Simulation summary

orthorhombic Al2CaS4 (space group Cccm) by r2SCAN => maximum polar-mode LO frequency ωLO 523 cm^-1
tetragonal LiPS4Zn (space group I-4), at T = 300 K by r2SCAN => wavenumber below which vibrational modes carry 50% of the heat current 43 cm^-1, wavenumber below which vibrational modes carry 90% of the heat current 72 cm^-1
rhombohedral B6O18Sr7Zr (space group R-3), mobile electrons by HSE06+SOC => (PF/τ)_max (300 K) 3.1 ×10¹⁰ W/(m K² s), (PF/τ)_max (600 K) 4.7 ×10¹⁰ W/(m K² s), (PF/τ)_max (900 K) 4.6 ×10¹⁰ W/(m K² s)
BiGaO3 (space group R3c) by r2SCAN => spontaneous polarization Ps 103 μC/cm2, upper limit of the energy barrier to polarisation reversal 53.7 meV atom⁻¹, upper bound on the polar well depth 53.7 meV atom⁻¹, upper limit of the intrinsic coercive field 10.5 MV/cm, energy of the nonpolar reference structure relative to the polar phase 53.7 meV atom⁻¹
BiSbS3 (space group Pnma), holes by r2SCAN+SOC (remark: The undoped crystal's own electrons and holes change the coefficient by 10 μV/K or more up to 10¹⁸ per cm³ at 900 K, and the second set's often at heavier doping and lower temperature too. Those values hang on the gap, and on giving electrons and holes the same relaxation time. r2SCAN usually makes a gap too narrow. HSE06 gives these bands a gap of 1.39 eV) => thermoelectric power at 600 K and a carrier density of 1e+18 cm⁻³ 732 μV K⁻¹, thermoelectric power at 600 K and a carrier density of 1e+19 cm⁻³ 534 μV K⁻¹, thermoelectric power at 600 K and a carrier density of 1e+20 cm⁻³ 337 μV K⁻¹, thermoelectric power at 600 K and a carrier density of 1e+21 cm⁻³ 146 μV K⁻¹
monoclinic FO2Sb (space group Cc), mobile electrons by r2SCAN+SOC => thermoelectric power at 900 K and a carrier density of 1e+18 cm⁻³ -546 μV K⁻¹, thermoelectric power at 900 K and a carrier density of 1e+19 cm⁻³ -349 μV K⁻¹, thermoelectric power at 900 K and a carrier density of 1e+20 cm⁻³ -166 μV K⁻¹
CuAs2O6 (space group C2/m) by HSE06 => high-frequency dielectric constant 3.92, RI 1.98, n_max − n_min 0.168, electronic zero-frequency reflectivity R(0) 0.108, electronic polarizability volume 10.5 Å³ per formula unit
trigonal IO6RaTl (space group P312), at T = 300 K by r2SCAN => wavenumber below which vibrational modes carry 50% of the heat current 35 cm^-1, wavenumber below which vibrational modes carry 90% of the heat current 140 cm^-1
La3Mo2O10 (space group P1) by r2SCAN+U => magnetization M 0.07 μB/atom
Sr5Pt2Ag (space group I4/mcm) by r2SCAN => N(EF) including spin-orbit coupling 0.63 per eV per atom
orthorhombic AlAs3Ca3 (space group Pnma), holes by HSE06+SOC => thermoelectric power at 900 K and a carrier density of 1e+18 cm⁻³ 619 μV K⁻¹, thermoelectric power at 900 K and a carrier density of 1e+19 cm⁻³ 424 μV K⁻¹, thermoelectric power at 900 K and a carrier density of 1e+20 cm⁻³ 238 μV K⁻¹, thermoelectric power at 900 K and a carrier density of 1e+21 cm⁻³ 101 μV K⁻¹
K2BaCr2O8 (space group R-3m) by r2SCAN => max. phonon frequency 986 cm^-1, frequency of the uppermost LO branch as q → 0 986 cm^-1, mean phonon frequency 355 cm^-1, Debye temp. (from avg. phonon frequency) 681 K, largest phonon DOS gap 472 cm^-1, ZPE 66.0 meV atom⁻¹